{"compound": "O2Ti-II", "space_group": "Pbcn", "method": "r2SCAN", "ε_inf": 6.69, "lowest optical phonon frequency [cm-1]": 147, "highest phonon frequency at Γ with the non-analytical term correction [cm-1]": 850, "largest principal refractive index": 2.69, "largest principal Born effective charge of Ti [e]": 6.85, "measured": "O2Ti (rutile, P42/mnm): electronic permittivity 7.3 (square of refractive index)"}
{"compound": "Li2O3Si", "space_group": "Cmc21", "method": "r2SCAN", "optical dielectric constant calculated with r2SCAN": 2.56}
{"compound": "Ga2S3", "space_group": "Cm", "method": "r2SCAN", "formation enthalpy [eV/atom]": -0.79, "measured": "Ga2S3 (Cc): formation enthalpy -516.3 kJ/mol (298 K)"}
{"compound": "Ca5F28Li15Y", "space_group": "P4mm", "method": "r2SCAN", "D_calc [g/cc]": 3.10, "signed distance to the hull of all other phases (positive above) [meV/atom]": 25, "cohesive energy [eV/atom]": 4.87}
{"compound": "At6Li2Ni", "space_group": "P-31m", "method": "r2SCAN", "D_calc [g/cc]": 6.74, "signed distance to the hull of all other phases (positive above) [meV/atom]": 112}
{"compound": "BaGa4O7", "space_group": "C2/c", "method": "HSE06", "theoretical Eg [eV]": 4.28}
{"compound": "SrCa2I6", "space_group": "C2/m", "method": "r²SCAN+rVV10", "theoretical Eg [eV]": 3.94}
{"compound": "CaMg2GaN3", "space_group": "R3m", "method": "r2SCAN", "remark": "without LO-TO splitting", "highest Γ-point phonon frequency [cm-1]": 696}
{"compound": "Al2CaSe4", "space_group": "I422", "method": "r2SCAN", "atomic volume [Å³ per atom]": 25.4}
{"compound": "IrP2Pd6Pt9", "space_group": "C2/m", "method": "r2SCAN", "α_sol (flat surface) [%]": 29, "quasi-static Q_LSPR (−ε1/ε2) at 633 nm": 0.58, "R(633 nm) [%]": 69, "T_vis (daylight, 10 nm thick film) [%]": 20, "reflectance contrast between polarisations at 633 nm [points]": 7, "Ep,mid/Ep,max of the three principal plasma energies": 0.82}
{"compound": "AgRhS2", "space_group": "R-3m", "method": "r2SCAN", "magnetization M [μ_B/atom]": 0.00}
{"compound": "TlCl", "space_group": "Pm-3m", "method": "an optimally tuned hybrid (PBE-based, with a spin-orbit correction)", "theoretical energy difference ΔEg between the smallest direct and fundamental band gaps using the optimally tuned (OT) hybrid [eV]": 0.34}